DFT results

1. GaAlNAs (R3m, rhombohedral), neutral Al-on-Ga antisite, supercell size: 28 atoms, reference: pure elements: PBE+D3 (remark: doubtful: it includes the strain energy of another functional's geometry) E_form -0.73 eV
2. Ti2Pt2GeSi (R3m), neutral Si vacancy, 24-atom cell, from the pure elements: LDA (remark: doubtful: it includes the strain energy of another functional's geometry) E_form 4.56 eV
3. ordered Hf₀.₅Ti₀.₅N (P6̄m2, hexagonal), neutral vacancy on the N sublattice, supercell size: 36 atoms, reference: pure elements: GGA-PBE E_form 2.95 eV
4. magnesium cadmium zinc telluride (MgCdZnTe₃) (P3m1, trigonal), neutral vacancy on the Cd sublattice, supercell size: 24 atoms, reference: pure elements: LDA E_form 2.33 eV
5. barium copper oxide (Ba₂CuO₃) (Immm, orthorhombic), neutral vacancy on the O sublattice (next to 2 Cu), supercell size: 30 atoms, reference: pure elements: GGA-PBEsol E_form 2.23 eV
6. SnSi3 (P3m1), neutral Sn vacancy, 36-atom cell, Sn-rich: GGA-PBE (remark: doubtful) E_form 1.98 eV
7. strontium copper antimonide (SrCu₂Sb₂) (P4/nmm, tetragonal), neutral vacancy on the Sb sublattice (5-fold site), supercell size: 30 atoms, reference: pure elements: r²SCAN (remark: doubtful: it includes the strain energy of another functional's geometry) E_form 2.70 eV
8. rock-salt zirconium mononitride (Fm3̄m, cubic), neutral vacancy on the Zr sublattice, 32-atom supercell, N-rich conditions: LDA (remark: doubtful: it includes the strain energy of another functional's geometry) E_form -0.22 eV
9. Ga₅AlAs₄Sb₂ (P1, triclinic), neutral vacancy on the Ga sublattice (site 4 of 5), supercell size: 24 atoms, reference: pure elements: PET-OMat-S (machine-learned potential) E_form 2.80 eV
10. strontium iron hydride (Sr₂FeH₆) (Fm3̄m, cubic), neutral vacancy on the Fe sublattice, supercell size: 36 atoms, reference: pure elements: GGA-PBE E_form 4.35 eV
11. magnesium metavanadate (C2/m, monoclinic), neutral vacancy on the O sublattice (3-fold site), supercell size: 27 atoms, reference: pure elements: GGA-PBEsol (remark: doubtful: it includes the strain energy of another functional's geometry) E_form 4.76 eV
12. niobium gallium carbide (P6₃/mmc, hexagonal), neutral interstitial H atom, supercell size: 32 atoms, reference: pure elements: SevenNet-0 (machine-learned potential) E_form 0.56 eV